r²SCAN molecular dynamics predicts that a recoiling C atom in SiC (F-43m, cubic) (bonded to 4 Si, 184-atom cell at 0 K, kicked about 3° off [111], 68° from pointing at a bonded neighbour, on a line that passes 1.6 Å from the Si atom 3.2 Å ahead, one trajectory after a recoil of 20.6 eV) has a PE at 24.14 fs, referenced to the perfect lattice of 15.85 eV, a PE at 36.26 fs, referenced to the perfect lattice of 15.95 eV, a PE at 53.8 fs, referenced to the perfect lattice of 17.49 eV, a PE at 81.77 fs, referenced to the perfect lattice of 16.47 eV, a PE at 120.54 fs, referenced to the perfect lattice of 15.33 eV and a PE at 182 fs, referenced to the perfect lattice of 12.82 eV.

HSE06 on r²SCAN geometries gives a recoiling Ge atom in ordered Si0.5Ge0.5 (F-43m, cubic) (bonded to 4 Si, 144-atom cell at 0 K, kicked about 3° off [111], 68° from pointing at a bonded neighbour, on a line that passes 2.1 Å from the Si atom 4.1 Å ahead, one trajectory after a recoil of 13.1 eV) (remark: not checked against measurements) a trajectory's peak potential energy above that of the defect-free crystal of 10.84 eV.

RPBE on r²SCAN geometries gives a recoiling Hf atom in HfO2 (monoclinic baddeleyite structure, axes a < b < c, β = 99°, bonded to 7 O, 192-atom cell at 0 K, kicked along [1 0.27 -0.19], 39° from pointing at a bonded neighbour, on a line that passes 0.9 Å from the O atom 4.3 Å ahead, one trajectory after a recoil of 11.9 eV) (remark: not checked against measurements; may be off, as a trajectory didn't conserve energy well) a trajectory's peak potential energy above that of the defect-free crystal of 9.26 eV.

HSE06 on r²SCAN geometries gives a recoiling O atom in Al2O3 (corundum structure, bonded to 4 Al, 190-atom cell at 0 K, kicked along [-0.23 1 -0.77 0.51], 55° from pointing at a bonded neighbour, on a line that passes 0.7 Å from the O atom 2.6 Å ahead, one trajectory after a recoil of 39.1 eV) (remark: not checked against measurements) a trajectory's peak potential energy above that of the defect-free crystal of 29.80 eV.

r²SCAN molecular dynamics predicts that a recoiling Si atom in Si3N4 (β-Si3N4 structure, bonded to 4 N, 182-atom cell at 0 K, kicked along [-0.9 -0.1 1 -0.09], 56° from pointing at a bonded neighbour, on a line that passes 1.3 Å from the N atom 3.0 Å ahead, one trajectory after a recoil of 81 eV) has a PE at 37.07 fs, referenced to the perfect lattice of 51.18 eV and a PE at 55.72 fs, referenced to the perfect lattice of 54.42 eV.

r2SCAN meta-GGA gives a recoiling Si atom in Si (Fd-3m, cubic) (bonded to 4 Si, 144-atom cell at 0 K, kicked along [0.84 -0.49 -1], 15° from pointing at a bonded neighbour, on a line that passes 0.6 Å from the Si atom 2.3 Å ahead, one trajectory after a recoil of 14.3 eV) (remark: not checked against measurements) a trajectory's peak potential energy above that of the defect-free crystal of 12.02 eV.